HSE06 hybrid DFT predicts that chalcopyrite ZnSnAs2 (I-42d) (-2.4% uniaxial strain along [001]) has a softest optical mode frequency at q = 0 (negative if unstable) of 65.31 1/cm. HSEsol+SOC predicts that the Ti-Ta-Nb-Ru compound Ti2TaNbRu4 (P4/mmm, tetragonal) has a computed E_gap of 0.0 eV. r²SCAN+D3(BJ) predicts that H1 Lu1 O1 (R-3m, rhombohedral) has a computed E_gap of 3.2 eV. r2SCAN meta-GGA gives Br4 Cs2 I2 Mg1 Sr1 (I4/mmm, tetragonal) a direction-averaged hole mass mh (harmonic mean) of 1.208 m_0.